[PET-MAD-S 1.6 (machine-learned potential)] (001) orthorhombic rhodium boride Rh2B surface [Pnnm], 7.9 Å film: specific surface energy = 2.7 J/m²
[PBEsol] tetragonal neodymium iron silicide NdFe2Si2 [I4/mmm]: lattice parameter a = 3.961 angstrom, cell length c = 9.459 angstrom, density ρ = 6.985 g/cm^3, average nearest-neighbour interatomic distance = 2.420 angstrom, shortest nearest-neighbor distance = 2.255 angstrom
[r2SCAN] (11-20) beta-CNb2 surface, 5.4 Å film: average nearest-neighbour interatomic distance = 2.113 angstrom, slab thickness between the outermost nuclei = 3.970 angstrom, shortest nearest-neighbor distance = 2.056 angstrom
[r2SCAN+rVV10] β-OPb [Pbcm], Si at the Pb position, 1 in 16: lattice parameter a = 5.863 angstrom, unit-cell parameter b = 5.416 angstrom, cell length c = 4.783 angstrom, average bond length at the dopant site (4 nearest neighbors) = 2.057 angstrom, ΔV_atom/V_atom = -1.311 %
[HSE06] (11-20) trigonal ordered Rb0.5K1.5NaAs surface [P3m1], 5.3 Å film: ionization potential = 2.5 eV
[r2SCAN+SOC] cubic MgGa3 intermetallic [Pm-3m], (111) slab, 11.9 Å film: N(E) within ~0.2 eV of E_F = 0.321 states/eV per atom
[r2SCAN+D4] triclinic SrAg8Ga4 intermetallic [P-1], Cu at the Ag position (10-fold site), 1 in 16: N(E) within ~0.4 eV of E_F = 0.287 states/eV per atom
[HSE06] ordered InSe0.75S0.25, two-dimensional structure: calculated widest gap in the density of states around E_F = 2.333 eV, calculated energy separation between the highest filled and lowest empty states = 2.333 eV
[r2SCAN] (001) tetragonal magnesium cobalt germanide MgCo4Ge6 surface [I-42m], 4.3 Å film: N(E) within ~0.2 eV of E_F = 0.859 states/eV per atom
[HSE06+D3] orthorhombic ClScSe [Pmmn], two-dimensional structure, 1 layer: electron affinity (EA) = 4.2 eV
[MACE-MPA-0 (machine-learned potential)] cubic ordered Ta0.25Nb0.75Co3 [Im-3m]: formation energy per atom = -0.2 eV atom⁻¹
[SevenNet-l3i5 (machine-learned potential)] IrCo4Ag3 [P3m1]: bulk elastic modulus = 153 GPa